r²SCAN gives YAgAuZn [F-43m, cubic] a shortest Ag–Zn bond length of 2.93 Å, a shortest Y–Ag bond length of 2.93 Å and a shortest Y–Au bond length of 2.93 Å.